First-principles data

monoclinic F₂OTi in C2/c, #15 / AM05 / V/N: 12.8 Å³ per atom
tetragonal Ir-Ni compound Ir₈Ni in I4/mmm, #139, -0.75% uniaxial strain parallel to [100] / GFN1-xTB (tight binding) / V/N: 15.1 Å³ per atom
tetragonal Ru-Ir-Ni-Al compound Ru₃IrNiAl₅ in P4mm, #99 / GGA-PBEsol / lowest Γ-point phonon frequency excluding acoustic modes (imaginary reported as negative): 76.63 cm⁻¹
Ta2Cd in I4/mmm / PET-OMat-S (machine-learned potential) / second-order elastic constant C11: 166.4 GPa / second-order elastic constant C12: 184.2 GPa / second-order elastic constant C13: 105.7 GPa / second-order elastic constant C33: 188.2 GPa / second-order elastic constant C44: 88.56 GPa
monoclinic Ag₂CaI₄ (silver calcium iodide) in C2/m, #12 / GGA-PBEsol / effective mass of electrons: 0.27 m₀
hexagonal MoSe₃ (molybdenum selenide) in P6₃22, #182 / mTASK (remark: doubtful: the cell's symmetry or starting geometry may have kept it from a lower structure) / electronic density of states near the Fermi level (within about 0.2 eV): 0.556 states/eV per atom
hexagonal Co-Pd-Ru compound Co₁₂PdRu₃ in P6̄m2, #187 / r²SCAN (remark: doubtful: it includes the strain energy of another functional's geometry) / formation energy: 0.15 eV/atom
monoclinic AgBSe₂ in C2/c, #15 / GGA-PBEsol (remark: without LO-TO splitting) / ω_max(Γ): 695 cm⁻¹
Fe5PdNi6 in Cmmm / EAM (force field) / lowest Γ-point phonon frequency excluding acoustic modes (imaginary reported as negative): 125.0 cm⁻¹
tetragonal GeMn₄SiW₂ in P4/mmm, #123 / GGA-PBEsol / V/N: 12.1 Å³ per atom
trigonal Cd₈Se₃Te₅ in P3m1, #156 / revPBE0 / computed smallest direct gap: 1.839 eV
monoclinic Ru-Ni-Cu compound RuNi₂Cu₅ in C2/m, #12 / GGA-PBEsol / formation energy: 0.14 eV/atom